{"compound": "bare zinc-blende ZnS(110)", "system": "recoil ejection of S from the surface, kick along the outward normal to the S atom, which has 3 S-Zn bonds to the surface and lies 0.01 Å below the highest atom, 1.22 nm² cell at 0 K, one trajectory after a recoil of 7.819 eV", "method": "r²SCAN molecular dynamics", "upward displacement of the S atom at 105.14 fs [Å]": 3.57}